{"formula": "(001) AsGaNi5 surface", "sg": "P4/mmm", "case": "spin-paired calculation", "xc": "DFT-r2SCAN", "surface formation energy [J m-2]": 1.79}
{"formula": "KLiSO4", "sg": "P31c", "case": "(10-10) surface", "xc": "r2SCAN+rVV10", "surface formation energy [J m-2]": 0.53}
{"formula": "(110) Al2Au7Zn surface", "sg": "I4/mmm", "xc": "DFT-r2SCAN", "remark": "perhaps lowered by a distortion", "surface formation energy [J m-2]": 0.80}
{"formula": "(104) Na13Pb2 surface", "sg": "P-1", "xc": "DFT-r2SCAN", "surface formation energy [J m-2]": 0.28}
{"formula": "(112) GeLi2MgTe4 surface", "sg": "I-4", "xc": "DFT-r2SCAN", "surface formation energy [J m-2]": 0.40}
{"formula": "(100) Cd2Hg2Te5Zn surface", "sg": "I-4m2", "xc": "r2SCAN+rVV10", "surface formation energy [J m-2]": 0.33}
{"formula": "(112) CeFe2H6 surface", "sg": "Cmmm", "xc": "DFT-r2SCAN", "surface formation energy [J m-2]": 1.10}
{"formula": "In2SnS", "sg": "I-42d", "case": "(111) surface", "xc": "DFT-r2SCAN", "surface formation energy [J m-2]": 0.48}